Simulation summary

Formula & Space group & Functional & Calculated band gap Eg [eV] \\
\hline
radium lead sulfide (Ra4PbS5) & I4, No. 79 & HSE06 & 3.23 \\
Ba4BiS2 & Cmcm & HSE06 & 0.06 \\
intermetallic ScMgIrZn & F-43m, No. 216 & r²SCAN & 0.00 \\
intermetallic Y5In3Al & P6_3/mcm, No. 193 & r²SCAN & 0.00 \\